First-principles data

crystal, space group, method, result
orthorhombic Ti6Rh5Pt, No. 71, r2SCAN, magnitude of the Ti spin magnetic moment with spin-orbit coupling 0.38 μ_B
TlUS3, Pm-3m, r²SCAN+rVV10, ΔE_f -1.20 eV atom⁻¹
monoclinic Ag2CuNiF6, No. 14, r²SCAN+U, slope of E_g versus pressure -26.3 meV/GPa; theoretical volume deformation potential of the band gap a_V 2.19 eV; theoretical volume deformation potential of the minimum direct band gap 2.19 eV; d ln μ/d ln V of the magnetic moment μ 0.06; bulk modulus of elasticity 83.5 GPa
tetragonal Zr4SiTe2, No. 140, r2SCAN, density of states at the Fermi level with spin-orbit coupling 0.60 per eV per atom
tetragonal HfZr4C4, No. 87, r2SCAN, average Bader volume of Hf 17.9 Å^3; average Bader volume of Zr 13.1 Å^3; average Bader volume of C 15.0 Å^3
orthorhombic BaIn2GaGe, No. 44, r2SCAN, wavelength of the reflectance dip 550 nm; reflectance at the local minimum of the reflection spectrum 58 %
monoclinic NiCo(PO4)2, No. 11, r²SCAN+U, B_0 70 GPa
monoclinic KBiHgS3, No. 11, r²SCAN+rVV10, VBM-referenced center of mass of the occupied Hg 5d partial DOS -6.21 eV; 3p-projected electron count per S site in the occupied bands 4.9; VBM-referenced center of mass of the occupied S 3p partial DOS -1.78 eV
monoclinic V5Se4S4, No. 12, r2SCAN, hole effective mass at 16° from the c* axis 0.92 m₀; m_h* (16° from a) 3.9 m₀; hole effective mass along the b axis 5.3 m₀
cubic YScCuGa, No. 216, r2SCAN, Re(ε) at 633 nm -0.58; absorptive part ε_2 of the complex permittivity for 633 nm light 16
monoclinic TiSnTe6, No. 12, r²SCAN+rVV10, second-order elastic constant C11 29.0 GPa; second-order elastic constant C12 11.3 GPa; second-order elastic constant C13 12.3 GPa; second-order elastic constant C22 86.2 GPa; second-order elastic constant C23 17.0 GPa; second-order elastic constant C33 45.7 GPa
tetragonal Nb4Pt5Sn5, No. 82, r2SCAN, Pugh ratio (K/G) 2.59; longitudinal acoustic velocity 4.61 km s⁻¹; shear-wave speed c_s 2.33 km s⁻¹; Debye sound velocity v_D 2.61 km s⁻¹; Debye temperature 279 K; glass limit of κ_lat 0.67 W m⁻¹ K⁻¹
monoclinic Ca2Ir2Zn3In, No. 8, r2SCAN, 5d-projected electron count per Ir site in the occupied bands 8.7; mean energy of the filled iridium 5d states measured from the Fermi level -2.25 eV; 3d-projected electron count per Zn site in the occupied bands 10; mean energy of the filled zinc 3d states measured from the Fermi level -7.21 eV; 5s-projected electron count per In site in the occupied bands 1.5; mean energy of the filled indium 5s states measured from the Fermi level -5.88 eV
ReTe2, P-1, HSE06, theoretical band gap 0.89 eV
tetragonal Ca4ScSe5, No. 139, r²SCAN+rVV10, Re(ε) at 633 nm 4.3; absorptive part ε_2 of the complex permittivity for 633 nm light 0.52
triclinic V2OF5, No. 1, r²SCAN+U, second-order elastic constant C24 -0.6 GPa; second-order elastic constant C25 -0.3 GPa; second-order elastic constant C26 -13.1 GPa; second-order elastic constant C34 1.5 GPa; second-order elastic constant C35 -1.5 GPa; second-order elastic constant C36 -12.7 GPa